Simulation summary

| Formula | Symmetry | System | Theory | Remark | Result |
|---|---|---|---|---|---|
| Au1 Cu1 Ni4 | #164 | 2/2 superlattice | SevenNet-l3i5 (machine-learned potential) | - | energy of formation 0.2 eV/atom |
| PtGaSi | P4/nmm | - | DFT (PBEsol) | - | energy of formation -0.6 eV/atom |
| TiIr | P4/mmm | - | TPSS | - | energy of formation -0.9 eV/atom |
| SrCaIr2O6 | Amm2 | 1 + 1 superlattice | SevenNet-l3i5 (machine-learned potential) | - | energy of formation -1.6 eV/atom |
| L21 MnCo2Al | - | - | MGGAC | - | density of states within about 0.4 eV of the Fermi level 0.725 states/eV per atom; spin polarisation near the Fermi level 24.18 %; largest spin moment on one atom 3.031 μB |
| Ba2Sr2Pt2AuZn | P3m1 | 4 + 4 superlattice | BLYP | doubtful: differences from other cells or methods may come from unequal k-meshes, smearings or other settings | density of states within about 0.4 eV of the Fermi level 0.600 states/eV per atom |
| Ti2ON | P-62m | 2 + 2 superlattice | PBEsol+DMFT | - | largest lasting moment of a d shell in the paramagnet 0.121 μB; largest instantaneous moment of a d shell 1.489 μB; mass enhancement of the quasiparticles 1.190 |
| Co2 Si3 V1 | #160 | - | mBEEF | - | density of states within about 0.4 eV of the Fermi level 0.473 states/eV per atom |
| Al1 Cd1 Pd2 | #225 | - | DFT (r2SCAN) | - | density of states within about 0.4 eV of the Fermi level 0.349 states/eV per atom |
| CaMgSbI | - | sheet, two layers, parallel, I over Sb | PET-OMat-S+D3(BJ) (machine-learned potential) | - | binding energy of the two layers 0.207 J/m² |
| Mn1 Rh2 V1 | #123 | 1/1 superlattice | DFT (PBEsol) | not the ground state | density 9.812 g/cm³; mean distance to the nearest neighbour 2.611 Å; lattice constant a 2.727 Å; lattice constant c 7.093 Å; mean distance from V to its 12 nearest neighbours 2.644 Å; mean distance from Mn to its 12 nearest neighbours 2.667 Å |
| Ag1 Ga1 Pt2 | #123 | - | MACE-MPA-0 (machine-learned potential) | - | energy of formation -0.4 eV/atom |